{"compound": "clean (111)-oriented Cu2O surface", "system": "surface O atom (bonded to 2 Cu, and to Si of the adsorbate; 0.3 Å above the adsorbate-free surface's top heavy atom) beside reacted SiH3(NiPr2) (split into C6H16NSi (on Cu and O) and H (on Cu)), coverage = 0.81/nm2", "method": "r²SCAN+rVV10", "remark": "another termination may be more stable; the surface is metastable, as it has a lower form; includes a rearrangement of the slab; other products may be lower", "O-Cu bond length (min) [Å]": 1.87, "distance from O to its farthest bonded Cu neighbor [Å]": 2.03, "oxygen–silicon bond distance to the adsorbate [Å]": 1.62}
{"compound": "amorphous oxide of In and Ga in the atomic ratio 1:2", "system": "In atom (bonded to 6 O at 2.03 to 2.30 Å), defect-free, melt-quenched sample 4", "method": "r²SCAN with semicore states", "remark": "such values missed their lab check, which had only other elements; a learned potential made the glass", "¹¹⁵In nuclear quadrupole coupling constant (C_Q) [MHz]": 239}
{"compound": "interstitial O2 in amorphous Ga-Zn-O (Ga:Zn = 1:1)", "system": "void-adjacent site average", "method": "HSE06 + transition-state theory with r²SCAN prefactors", "remark": "a learned potential made the glass; not checked against measurements; it may sooner change its charge at most sites; a lower hop is often missed; one hop doesn't show how mobile it is", "log₁₀(k/s⁻¹) of the lowest-barrier O2 migration hop at 100 °C, q = 0": -5.1, "log₁₀(k/s⁻¹) of the lowest-barrier O2 migration hop at 250 °C, q = 0": -0.2, "log₁₀(k/s⁻¹) of the lowest-barrier O2 migration hop at 400 °C, q = 0": 2.6}
{"compound": "oxidation of the Ge–Si bond in SiGe (modeled by the cluster GeH(SiH3)(OH)-SiH3) by H2O2 combined with HCl in aqueous solution", "system": "3 additional explicit water molecules, 1 M preassociated etchant, stepwise oxidation", "method": "PBE0-D3(BJ)/SMD//B3LYP-D4", "remark": "this method missed its lab check", "relative Gibbs energy of the post-reaction complex (25 °C, separated reactants as zero) [kJ/mol]": -429.3}
{"compound": "bare GaN(10-10)", "system": "surface Ga atom (bonded to 3 N, and to N of the adsorbate; 0.1 Å below the adsorbate-free surface's top heavy atom; one of 2 alike) beside reacted SiH(NMe2)3 (split into C4H13N2Si (on Ga and N) and C2H6N (on Ga)), coverage 1.01 per nm²", "method": "r²SCAN ΔSCF on r²SCAN+rVV10 geometries", "remark": "its lab check passed, but had no case like this; other products may be lower", "ΔBE(Ga 2p3/2) vs. the substrate peak [eV]": 0.17, "ΔBE_initial(Ga 2p3/2) vs. substrate peak [eV]": 0.07, "ΔBE_final(Ga 2p3/2) vs. substrate peak [eV]": 0.10}
{"compound": "gas-phase oxidative addition CoCp(CO) + GeH4 → CoH(GeH3)Cp(CO)", "method": "PW6B95-D3(BJ)//ωB97X-D3(BJ)", "remark": "the same calculation in ωB97M-V missed its lab check on transition metals' reaction enthalpies", "reaction enthalpy ΔH_r (298 K) [kJ/mol]": -56.0}
{"compound": "single Co adatom on Ru(0001) with Ti in a quarter of its top layer", "method": "r²SCAN+rVV10", "remark": "the added element's arrangement is assumed", "nearest-neighbor Ru distance at the saddle point of the minimum-barrier hop [Å]": 2.31, "h_TS of the easiest hop (zero at the clean surface's outermost atom) [Å]": 1.80, "q_Bader at the saddle point of the easiest hop [e]": 0.00, "magnitude of the adatom's Hirshfeld magnetic moment (spin only) at the easiest hop's transition state [μB]": 2.10}
{"compound": "baddeleyite (zirconium oxide)", "system": "Cl–La defect pair (ClO–LaZr), charge +1, spin 1/2, on the O site with 3 Zr at a mean 2.09 Å, about C1 symmetry, nucleus: Cl with 2 O at 2.35 to 2.68 Å, 3 Zr at 2.49 to 2.97 Å and 1 La at 2.84 Å, part of the defect, 2.35 Å from the atom with the most spin", "method": "PBEsol on HSE06 geometries", "remark": "this charge is never the stable one; the isotropic part lacks core polarization; in a test radical the isotropic part was over 25% off the all-electron value", "isotropic hyperfine parameter A_iso of chlorine-35 [MHz]": 52.1, "b(³⁵Cl) (with A∥ = a + 2b) [MHz]": 33.8}
{"compound": "HfO2 on InGaZn4O7 (both amorphous)", "system": "added In atom (bonded to 5 O at 2.00 to 2.30 Å; 0.6 Å into the amorphous HfO2 from the interface) at In on Hf's site (charge -1; 0.6 Å into the amorphous HfO2 from the interface) in a stack", "method": "HSE06 ΔSCF", "remark": "atoms' shifts narrowly missed their lab check; one small model of the interface; includes this model's interface dipole", "In 3d BE shift (reference: mean peak position inside the amorphous InGaZn4O7, defect absent) [eV]": -0.80}
{"compound": "Al4Sb3As", "space_group": "P-43m", "system": "N on As's site, an ordered alloy", "method": "DD-RSH-CAM", "closest nitrogen–aluminum distance, charge state 0 [Å]": 2.03, "distance of the N atom from the lattice site, charge 0 [Å]": 0.01}
{"compound": "a-In–Ga–Zn–O with cation ratio In:Ga:Zn = 2:3:1", "system": "Ga atom (bonded to 5 O; 3.51 Å from the defect) at an O vacancy (charge +2; the missing O was bonded to 1 In, 1 Ga and 1 Zn; nearest metals Zn at 1.7 Å, Ga at 1.9 Å, In at 2.3 Å, Ga at 3.5 Å and Ga at 3.8 Å)", "method": "r²SCAN", "remark": "such values missed their lab check; a learned potential made the glass", "C_Q(⁷¹Ga) [MHz]": 12.4, "asymmetry parameter of the nuclear quadrupole interaction": 0.82}
{"compound": "amorphous oxide of Ga and Zn in the atomic ratio 1:2", "system": "O atom (of a hydroxyl; neighbours Ga at 1.88 Å (which has 4 O), Zn at 1.98 Å (4 O); H at 1.037 Å; 1.04 Å from the defect) at interstitial H (charge +1; as a hydroxyl; nearest metals Ga at 2.3 Å, Zn at 2.4 Å, Ga at 2.4 Å, Ga at 2.6 Å and Zn at 2.7 Å)", "method": "HSE06 on r²SCAN geometries", "remark": "such values missed their lab check; a learned potential made the glass", "electric quadrupole coupling constant C_Q of the O-17 nucleus [MHz]": 5.45, "asymmetry parameter of the nuclear quadrupole interaction": 0.01}
{"compound": "amorphous In-Zn oxide (In:Zn = 1:5)", "system": "nearest metal to an H on metal at an O vacancy holding two H (charge +2)", "method": "r²SCAN ΔSCF", "remark": "not checked against measurements; a learned potential made the glass; some sites include a lasting rearrangement of the glass", "1σ spread of the Zn 2p core-level binding-energy shift over 5 sites where that atom is Zn [eV]": 0.11}
{"compound": "zinc-blende carborundum", "system": "F on the C site (FC), μ_tot(q = +3) = 0 μB, μ_tot(q = +2) = 1 μB", "method": "HISS", "remark": "such values missed their lab check", "vertical photoluminescence energy for electron capture at charge +3 [eV]": 1.02, "vertical absorption energy for exciting an electron from the defect at charge +2 to the conduction band [eV]": 1.41, "vertical optical emission energy, defect to valence band, charge +2 before capture [eV]": 1.34, "vertical photoionization energy for hole emission from charge state +3 [eV]": 1.73}
{"compound": "Si(111), with one H on each top Si atom", "system": "etch step (*Si)GeBr3 + Br2(g) → *SiBr + GeBr4(g) (Br2 breaking the last Ge-Si back bond), 1.15 nm² cell", "method": "r²SCAN+rVV10", "post-reaction outward dipole of the simulation cell minus that of the pre-reaction surface (any gas-phase product excluded) [e Å]": 0.26}
{"compound": "W at the coincidence interface of Cu(111) with Ta-terminated trigonal Ta2N(0001)", "system": "one solute atom per 0.72 nm², matched at 13:9 surface cells, rotated by 13.9°, Ta2N strained by -1.2% and -1.2%", "method": "RPBE", "remark": "the same calculation in r2SCAN missed its lab check; an idealized interface, with no sites tried inside the Ta2N; the conductor would break within itself first", "Rice-Wang embrittlement energy per solute atom, signed negative for embrittlers and positive for cohesion enhancers, solute ending up on the Cu fracture surface [eV]": 0.97}
{"compound": "O vacancy with two H inside, in amorphous InGaO (cation ratio In:Ga = 1:5)", "system": "averaged across sites", "method": "HSE06 (relaxed in HSE06) + transition-state theory with r²SCAN prefactors", "remark": "a learned potential made the glass; not checked against measurements", "decimal logarithm of the per-second rate of the lowest-barrier step from two metal-bonded H to one metal-bonded H plus a hydroxyl group at 100 °C, charge 0": -1.0, "decimal logarithm of the per-second rate of the lowest-barrier step from two metal-bonded H to one metal-bonded H plus a hydroxyl group at 250 °C, charge 0": 3.0, "decimal logarithm of the per-second rate of the lowest-barrier step from two metal-bonded H to one metal-bonded H plus a hydroxyl group at 400 °C, charge 0": 5.3}
{"compound": "amorphous In-Zn oxide (In:Zn = 1:3)", "system": "Zn atom (neighbours O at 1.94, 1.96 and 2.00 Å; H at 1.62 Å; nearest metal Zn at 3.11 Å; 1.62 Å from the defect) at interstitial H (charge -1; as H on metal; nearest metals Zn at 1.6 Å, Zn at 1.9 Å, In at 2.2 Å, Zn at 3.0 Å and Zn at 3.1 Å)", "method": "r²SCAN ΔSCF", "remark": "not checked against measurements; a learned potential made the glass; usually not the lowest form at this charge; without the cell's charged background, about 0.2 eV higher per unit of positive charge", "Zn 2p XPS binding energy shift vs. the mean over Zn atoms in the defect-free film [eV]": 0.01}
{"compound": "amorphous In-Ga-Zn oxide (In:Ga:Zn = 1:1:2)", "system": "O atom (bonded to 2 In and 1 Ga; 2.92 Å from the defect) at interstitial H (charge +1; as a hydroxyl; nearest metals Ga at 2.4 Å, Zn at 2.5 Å, Ga at 2.7 Å, Zn at 2.8 Å and In at 2.9 Å)", "method": "HSE06 on r²SCAN geometries", "remark": "such values missed their lab check; a learned potential made the glass", "electric quadrupole coupling constant C_Q of the O-17 nucleus [MHz]": 5.05}
{"compound": "a-HfAl2O5", "system": "reaction Al-O + H2 → Al-H + H-O of one molecule with one Al-O bond, at a representative 1.79 Å Al–O bond, with the attacked Al coordinated by 4 O, and the leaving O by 1 Al and 2 Hf at 120° and 128° to that bond", "method": "r²SCAN+rVV10", "remark": "this method missed its lab check on reaction energies; a learned potential made the glass; other bonds change too; the search is unsure in glasses with a metal; the attacked bond doesn't fully break", "overall reaction energy from the free gas molecule and guest-free glass to the product (negative if downhill) [eV]": 1.97}
{"compound": "clean NiAl(110) surface after addition of 8.7 Cl/nm²", "system": "recoil ejection of Cl from the surface, kick along the outward normal to the Cl atom, which has 1 Cl-Ni and 2 Cl-Al bonds to the surface and is outermost, 0.92 nm² cell at 0 K", "method": "r²SCAN molecular dynamics", "remark": "not checked against measurements; the fragment may still share charge with the slab where its flight was stopped", "threshold recoil energy [eV]": 3.74, "ratio of the threshold recoil energy T_th to the fixed-atom removal energy E_rem": 1.04}
{"compound": "clean Pd(111)", "system": "Si atom (in C3H9Si; bonded to 3 C, and to Pd of the surface) of reacted SiHMe3 (split into C3H9Si (on Pd) and H (on Pd)), coverage = 0.95/nm2", "method": "r²SCAN ΔSCF on r²SCAN+rVV10 geometries", "remark": "not checked against measurements; other products may be lower", "core-level Si 2p3/2 binding-energy shift (relative to Si bonded to H and 3 C in gaseous SiHMe3, after adding the adsorbate-free surface's work function) [eV]": -1.55, "initial-state part of the Si 2p3/2 shift (relative to Si bonded to H and 3 C in gaseous SiHMe3, after adding the adsorbate-free surface's work function) [eV]": 1.23, "final-state (screening) part of the Si 2p3/2 shift (relative to Si bonded to H and 3 C in gaseous SiHMe3, after adding the adsorbate-free surface's work function) [eV]": -2.78}
{"compound": "reaction CHNH* → CH* + NH* on Al-terminated D0₂₃-ZrAl3(110)", "method": "RPBE//rev-vdW-DF2", "activation energy (E_a) relative to the adsorbed reactant state [eV]": 0.82}
{"compound": "β-Si3N4(0001) with OH and NH coverages of 6.0 and 6.0 nm⁻²", "system": "etch step (*N)2(*NH)Si(OH) + HF(g) + NH3(g) → (*N)2(*NH)SiF + H2O(g) + NH3(g) (HF replacing OH, with NH3 as the proton's relay), simulation cell of 1.50 nm²", "method": "r²SCAN+rVV10", "remark": "the surface is metastable, as it has a lower form", "change in zero-point energy from isolated reactants to isolated products [eV]": 0.00}
{"compound": "monoclinic hafnium dioxide", "system": "S–H defect pair (S(O)–H(i)), on O bonded to 3 Hf at 2.08 Å on average, magnetization 1 μB per cell at charge +2 and 0 μB per cell at charge +1", "method": "HSE", "remark": "it has rearranged away from the named sites; one charge is never the lowest (negative U); the host also self-traps holes; such barriers missed their lab check, and real ones can be far lower", "classical hole capture barrier at charge +1 from the configuration coordinate diagram [eV]": 0.02, "nonradiative hole capture barrier in the Marcus approximation, charge state +1 before capture [eV]": 0.00}
{"compound": "ruthenium monoaluminide", "space_group": "Pm-3m, no. 221", "system": "randomly distributed Re_Al substitutional defects, 2.8 defects per 100 lattice sites, i.e. 6% of the Al sublattice, static lattice, directionally averaged", "method": "r²SCAN + Kubo-Greenwood on PBEsol geometries", "ρ_res [micro-ohm cm]": 16.8, "ratio of residual resistivity ρ_0 to defect content [μΩ cm per % of sites]": 5.9}
{"compound": "HfF4 surface with (100) orientation", "system": "ligand transfer F* + Sn(CH3)4 → CH3* + SnF(CH3)3, which hands CH3 to a top Hf atom (originally bonded to 6 F), surface area of 1.52 nm² per cell", "method": "rev-vdW-DF2//r²SCAN+rVV10", "remark": "not checked against measurements", "ΔE of the deepest bound state found vs. the separated reactants [eV]": -0.50, "ΔE_reaction, most strongly bound state found to noninteracting products [eV]": 1.68}
{"compound": "SiH2I adsorbed on Ni-terminated δ-Ni2Si(100) (axes b < a < c) precovered with 2.9 PF3 per nm²", "system": "in-plane cell area 1.05 nm²", "method": "rev-vdW-DF2", "remark": "this method missed its lab check on clean surfaces; the layer rearranges into a higher form than its reference, and a lower one may exist; a pose with a barely broken bond is lower; an adsorbed state may be short-lived", "adsorption energy difference from the bare surface (positive if weaker) [eV]": 0.40}
{"compound": "adsorbed Ta monomer on Rh(111) stretched biaxially by 1.5%", "method": "GGA-PBEsol", "nearest-neighbor Rh distance at the saddle point of the minimum-barrier hop [Å]": 2.26, "h_TS of the easiest hop (zero at the clean surface's outermost atom) [Å]": 1.65, "q_Bader at the saddle point of the easiest hop [e]": 1.03, "magnitude of the adatom's Hirshfeld magnetic moment (spin only) at the easiest hop's transition state [μB]": 0.00}
{"compound": "an O vacancy with added N near the interface of amorphous Al2O3 on ZnO(11-20)", "system": "0.5 Å into the amorphous Al2O3 from interface 1", "method": "r²SCAN", "remark": "one site in one model; the glass itself may hold the carrier; includes a wider rearrangement of the stack; the same calculation in HSE06 missed its lab check", "E_t − E_v (+1/0), ZnO [eV]": 0.74}
{"compound": "near-interface N_O in an a-SiO2/a-InGaZnO4 stack", "system": "1.3 Å deep in the a-SiO2 layer measured from interface 1, bonded to 2 Si and 1 Zn", "method": "HSE", "remark": "one site in one model", "total spin moment in charge state +1 [μB]": 0.00, "d_min of the N atom (bond to O, q = +1) [Å]": 1.550, "net atomic charge on the N atom from IAO population analysis, charge state +1 [e]": -0.75}
{"compound": "amorphous oxide of In and Ga in the atomic ratio 3:1", "system": "In atom (bonded to 6 O; 2.59 Å from the defect) at interstitial H (charge -1; as a hydroxyl; nearest metals In at 2.6 Å, In at 2.6 Å, In at 3.0 Å, In at 3.0 Å and Ga at 3.2 Å)", "method": "LAK on r²SCAN geometries", "remark": "such values missed their lab check, which had only other elements; a learned potential made the glass; it may ionize in a larger cell; metals trap two of the electrons, and in HSE06 such forms are almost never as stable as charge +1; includes a lasting rearrangement of the glass", "¹¹⁵In nuclear quadrupole coupling constant (C_Q) [MHz]": 190}